monoclinic AsO₆Sb₃ (P2₁, No. 4) by r2SCAN+rVV10 → formation energy -1.40 eV/atom